formula & symmetry & method & remark & result & measured \\
\hline
Rh3W & P63/mmc, no. 194 & DFT-r2SCAN & - & bulk modulus 313 GPa & - \\
PtGaSe3 & P3m1 & DFT-HSE06 & - & calculated least direct gap 1.45 eV & - \\
ZnI3Br & I4122, no. 98 & DFT-PBE & - & magnetic moment 0.00 μB per atom & - \\
La4Te3I & C2/m, no. 12 & DFT-r2SCAN & - & density 5.96 g/cm³; energy above competing phases 34 meV/atom; cohesive energy 4.63 eV/atom; states at Fermi level 0.64 per eV per atom & - \\
perovskite calcium hafnate & - & DFT-PBE & - & calculated band gap 4.46 eV & - \\
PdMnSrAs2 & P4/mmm, no. 123 & DFT-r2SCAN & - & volume 21.3 Å³ per atom & - \\
CuSrSeF & P4/nmm, no. 129 & r2SCANh & - & magnetic moment 0.00 μB per atom & - \\
NpNa3O4 & Fmmm, no. 69 & DFT-r2SCAN & - & calculated least direct gap 1.14 eV & - \\
InIrLa2 & Fm-3m, no. 225 & DFT-PBE & - & density 9.03 g/cm³; energy above competing phases 214 meV/atom; cohesive energy 4.94 eV/atom; states at Fermi level 0.71 per eV per atom & - \\
SnIrY & Pnma, no. 62 & DFT-r2SCAN & - & volume 21.2 Å³ per atom & - \\
H2SiO2 & P4332, no. 212 & DFT-r2SCAN & - & density 2.02 g/cm³; energy above competing phases 15 meV/atom; cohesive energy 4.80 eV/atom & - \\
Hf2Li2Cs3Cl13 & C2, no. 5 & r2SCAN+rVV10 & - & volume 27.8 Å³ per atom & - \\
double perovskite TaPrBa2O6 & C2/m, no. 12 & DFT-r2SCAN & - & formation energy -3.36 eV per atom & - \\
Re2B3 & P63/mmc, no. 194 & DFT-r2SCAN & - & volume 9.7 Å³ per atom & - \\
SrMoO4 & P-4 & DFT-r2SCAN & - & density 4.56 g/cm³; energy above competing phases 33 meV/atom; cohesive energy 5.87 eV/atom & SrMoO4 (I41/a): density = 4.662 g/cm³ (298 K) \\
OsP4 & C2221 & DFT-r2SCAN & - & volume 15.6 Å³ per atom & - \\
NaLuW2O8 & P2 & DFT-r2SCAN & - & density 7.73 g/cm³; energy above competing phases 10 meV/atom; cohesive energy 6.38 eV/atom & - \\
AlSiTe3 & P-31m & DFT-r2SCAN & - & magnetic moment 0.00 μB per atom & - \\
indium antimonide & C2/m, no. 12 & DFT-r2SCAN & - & formation energy -0.04 eV per atom & InSb (zincblende, F-43m): formation enthalpy = -30.5 kJ/mol, or -0.158 eV/atom (300 K) \\
Mn2PrNa2As3 & I4/mmm, no. 139 & DFT-r2SCAN & 4f moments left out & magnetic moment 0.00 μB per atom & - \\
VLi3S4 & Pmn21, no. 31 & DFT-r2SCAN & - & volume 20.7 Å³ per atom & - \\
SmAu4Tl2 & I4/mmm & DFT-r2SCAN & 4f moments left out & magnetic moment 0.00 μB per atom & - \\
SnK2GeF6 & Pm, no. 6 & rev-vdW-DF2 & - & calculated least direct gap 3.94 eV & - \\
Ba2NiGe3 & Fmmm & DFT-r2SCAN & - & magnetic moment 0.00 μB per atom & - \\